First-principles data

HSE06+D3 predicts that C3H3S2I in P-1 has a magnetic moment of 0.00 μB per atom.
r2SCAN gives scandium titanium iron silicide (Sc3TiFe2Si4) in Cm a magnetic moment of 0.00 μB per atom.
r²SCAN+rVV10 gives yttrium silver zinc arsenide (YAgZnAs2) in P3m1 a magnetic moment of 0.00 μB per atom.
r²SCAN+rVV10 predicts that TaNCl in P2_1/m has a magnetic moment of 0.00 μB per atom.
LAK gives strontium zinc phosphide (SrZn2P2) in P-3m1 a magnetic moment of 0.00 μB per atom.
r²SCAN+U gives Mn2FeAsO8 in Cmmm a magnetic moment of 0.00 μB per atom.
r2SCAN gives uranium nickel silicide (U3Ni6Si2) in Im-3m (remark: the magnetic order is undecided) a magnetic moment of 0.00 μB per atom.
HSE06+D3 predicts that NbI2Br3 in Pmmn has a magnetic moment of 0.00 μB per atom.
r²SCAN+D4 gives HClO in P4_1 a magnetic moment of 0.00 μB per atom.
r2SCAN predicts that Cs3RbSn4 in P21/m has a magnetic moment of 0.00 μB per atom.
HSE06 predicts that NaZnGeF7 in Ima2 has a magnetic moment of 0.00 μB per atom.
r²SCAN+U gives lanthanum iron rhodium oxide (LaFeRhO6) in P2_1/m a magnetic moment of 0.00 μB per atom.
r2SCAN predicts that CsRbCu2O2 in Immm has a magnetic moment of 0.00 μB per atom.
r2SCAN predicts that Mg2Cu intermetallic in I4/mcm has a magnetic moment of 0.00 μB per atom.
r2SCAN predicts that Co6Fe3Si3O16 in C2 has a magnetic moment of 0.79 μB per atom.
PBE gives lanthanum palladium arsenide (La4Pd3As4) in Imm2 a magnetic moment of 0.00 μB per atom.
r²SCAN+rVV10 gives VNaSi2O6 pyroxene a magnetic moment of 0.00 μB per atom.
PBE+U predicts that barium iron ruthenium oxide (Ba2FeRuO6) in C2/m has a magnetic moment of 0.00 μB per atom.
r2SCAN gives Ta3Ir4Pd intermetallic in P4/mmm a magnetic moment of 0.00 μB per atom.
PBE gives calcium copper silicide (CaCu2Si2) in I4/mmm a magnetic moment of 0.00 μB per atom.
r2SCAN predicts that thallium manganese iron telluride (Tl3MnFeTe4) in P1 has a magnetic moment of 0.00 μB per atom.
PBE gives cubic GeTe in Fm-3m a magnetic moment of 0.00 μB per atom.
r2SCAN gives chromium iron boride (Cr4FeB3) in I4/mcm a magnetic moment of 0.00 μB per atom.
r2SCAN gives scandium rhodium iridium boride (Sc2Rh3Ir3B) in R3m a magnetic moment of 0.00 μB per atom.
r2SCAN predicts that C40 TaSi2 in P6_222 has a magnetic moment of 0.00 μB per atom.
PBE gives thallium aluminum fluoride (Tl2AlF5) in Cmcm a magnetic moment of 0.00 μB per atom.
r2SCAN predicts that Y2MgSn2 intermetallic in P4/mbm has a magnetic moment of 0.00 μB per atom.
r²SCAN+U+rVV10 gives thallium chromium bromide (Tl2CrBr4) in P4/mmm a magnetic moment of 0.00 μB per atom.
PBE predicts that calcium nickel carbide (Ca4Ni3C5) in C2/m has a magnetic moment of 0.00 μB per atom.
r²SCAN+rVV10 gives MgSeO3·6H2O in R3 a magnetic moment of 0.00 μB per atom.
r²SCANh gives LiCaP7 in P213 a magnetic moment of 0.00 μB per atom.
r2SCAN gives tungsten molybdenum carbide (W3MoC4) in P-6m2 a magnetic moment of 0.00 μB per atom.